According to HSE06, monoclinic Cs2 O12 Pu3 Tl1 (space group No. 12) has a calculated band gap of 2.1 eV.